First-principles data

RPBE predicts that interstitial N in NiAl [Pm-3m] (remark: not checked against measurements) has an E$_f$ − E$_f$,min for N sites, Ni-rich limit bounded by zero native defect formation energy of 0.07 eV.